{"formula": "cubic Mn5Si3O12", "sg": "Ia-3d", "xc": "DFT-r2SCAN", "net spin moment [μ_B/atom]": 1.15}
{"formula": "rock salt samarium(II) telluride", "sg": "Fm-3m", "case": "explicit 4f valence electrons", "xc": "DFT-r2SCAN", "net spin moment [μ_B/atom]": 2.98}